Calculations on MoS4Se2Ta2 [P-6m2] (+1.5% biaxial strain in the (0001) plane) with r2SCAN+rVV10 yield an optical reflectivity at a wavelength of 589 nm of 30.74 %, an index of refraction at 589 nm of 3.419, an absorption index k at 589 nm of 0.468, an index of refraction at 193 nm of 1.851 and an absorption index k at 193 nm of 1.953.
With GGA-PBEsol, we obtain for V4Mo3Ru [P4/mmm] an optical reflectivity at a wavelength of 589 nm of 59.39 % and an index of refraction at 193 nm of 0.775.
Calculations on Ca3In2O6 [I4/mmm] (on the lattice of Sr3In2O6) with HSE yield an optical reflectivity at a wavelength of 589 nm of 9.462 %, an index of refraction at 589 nm of 1.889, an absorption index k at 589 nm of 0.000, an index of refraction at 193 nm of 2.222 and an absorption index k at 193 nm of 0.480.
Calculations on Mg2SiS4 [P-3m1] with HSE06+BSE yield an optical reflectivity at a wavelength of 589 nm of 16.52 % and an index of refraction at 589 nm of 2.370.
Calculations on PrRhNiPbSb [P4/nmm] with GGA-PBEsol yield an optical reflectivity at a wavelength of 589 nm of 51.24 %, an index of refraction at 589 nm of 2.714, an absorption index k at 589 nm of 2.910, an index of refraction at 193 nm of 1.522 and an absorption index k at 193 nm of 2.118.
Calculations on HfPTi [P-62m] (+1% uniaxial strain along [11-20], other dimensions held) with rMS-RPBEl yield an optical reflectivity at a wavelength of 589 nm of 62.16 %, an index of refraction at 589 nm of 2.881, an absorption index k at 589 nm of 3.923, an index of refraction at 193 nm of 2.169 and an absorption index k at 193 nm of 2.278.
Calculations on Al3Fe5 [Cmmm] (-0.75% uniaxial strain along [001]) with GGA-PBEsol yield an optical reflectivity at a wavelength of 589 nm of 57.67 %, an index of refraction at 589 nm of 3.239, an absorption index k at 589 nm of 3.555, an index of refraction at 193 nm of 1.832 and an absorption index k at 193 nm of 1.972.
Calculations on CuNbSe3 [R-3] with EV93 yield an optical reflectivity at a wavelength of 589 nm of 44.02 %, an index of refraction at 589 nm of 2.584, an absorption index k at 589 nm of 2.370, an index of refraction at 193 nm of 1.717 and an absorption index k at 193 nm of 1.649.
With r2SCAN-L, we obtain for Cu2MgPd3 [P-3m1] (+4.5% biaxial strain in the (10-10) plane) an optical reflectivity at a wavelength of 589 nm of 59.15 %, an index of refraction at 589 nm of 2.278, an absorption index k at 589 nm of 3.400, an index of refraction at 193 nm of 1.063 and an absorption index k at 193 nm of 1.281.
Calculations on vanadium pentoxide [Pnma] with GGA-PBEsol (remark: doubtful: two programs disagree under PBEsol) yield an optical reflectivity at a wavelength of 589 nm of 20.66 %, an index of refraction at 589 nm of 2.666, an index of refraction at 193 nm of 2.061 and an absorption index k at 193 nm of 1.330. As measured, V2O5 (Pmmn) has a refractive index of 2.42.
With GGA-PBEsol, we obtain for LiMnSbO [Pmma] an optical reflectivity at a wavelength of 589 nm of 44.87 %, an index of refraction at 589 nm of 3.144, an absorption index k at 589 nm of 2.375, an index of refraction at 193 nm of 1.493 and an absorption index k at 193 nm of 1.532.
Calculations on C3Ge4Si6Sn [Cm] with MS-B86bl yield an optical reflectivity at a wavelength of 589 nm of 51.74 %, an index of refraction at 589 nm of 4.360, an absorption index k at 589 nm of 2.722, an index of refraction at 193 nm of 1.395 and an absorption index k at 193 nm of 2.294.